First-principles data

compound; space group; case; method; calculated band gap [eV]
V3Zn6Al2Ga; C2/m, #12; biaxial ε∥ = -1.5%, (001) plane; PBEsol; 0.0